{"compound": "(101) surface of α-cristobalite SiO2 with a single-silanol density of 4.9 nm⁻²", "system": "etch step (*O)2SiF2 + FNO(g) → (*O)SiF3 + *ONO (FNO breaking the Si-O back bond; once the site has reacted with 1 HF), A_cell = 1.63 nm²", "method": "transition-state theory on HSE06-D3(BJ)//r2SCAN+rVV10", "remark": "r2SCAN+rVV10 missed its lab check on barriers; a lower path may exist", "log10 of the rate of crossing the barrier in s⁻¹ (from the gas at 1 Torr, per free site, 25 °C)": -5.0, "log10 of the rate of crossing the barrier in s⁻¹ (from the gas at 1 Torr, per free site, 250 °C)": -2.3, "log10 of the rate of crossing the barrier in s⁻¹ (from the gas at 1 Torr, per free site, 600 °C)": -0.7, "log10 of the rate constant of crossing the barrier in s⁻¹ (from the adsorbed state, 25 °C)": -0.6, "log10 of the rate constant of crossing the barrier in s⁻¹ (from the adsorbed state, 250 °C)": 4.6, "log10 of the rate constant of crossing the barrier in s⁻¹ (from the adsorbed state, 600 °C)": 7.3}